Simulation summary

Q: What does rev-vdW-DF2 give for Ir(CH2CHCHCH2)Cp adsorbed on Ir(211) precovered with 7.7 O per nm² (1.82 nm² cell) (remark: this method missed its lab check on clean surfaces)?
A: The formation energy (against Ir(CH2CHCHCH2)Cp(g)) is -2.33 eV and the adsorption energy relative to that on the clean surface (positive = destabilized) is 2.13 eV.

Task: estimate the HISS result for C on Si's site near the interface of SiO2 on 4H-SiC(1-100) (5.6 Å into the 4H-SiC from interface 2, at a site bonded to 4 C, Fermi level at the VBM of 4H-SiC, against graphite and Si) (remark: one site in one model; not checked against measurements).
Answer: E_form(q = 0) 4.20 eV

Task: estimate the optB88-vdW//rev-vdW-DF2 result for O(ads) on Rh(111) predosed with F to 11.9 atoms per nm² (1.01 nm² cell) (remark: the same calculation in rev-vdW-DF2 missed its lab check on clean surfaces).
Answer: formation energy relative to H₂O(g) and H₂(g) 1.10 eV and adsorption energy relative to that on the clean surface (positive = destabilized) 0.94 eV